Simulation summary

| Crystal | Symmetry | Functional | Result |
|---|---|---|---|
| Os₂AgB₃ | P-3m1 | r2SCAN+rVV10, with independent particles | extinction coefficient κ of the film at a wavelength of 193 nm 2.01; n (film, λ = 193 nm) 2.21; layer thickness d (OD = 3, λ = 193 nm) 52 nm |
| Cs₂PbSnBi₂ | P2₁2₁2₁ | hybrid DFT (HSE06) | theoretical min. direct gap 1.63 eV; theoretical fundamental gap including spin–orbit effects 1.34 eV |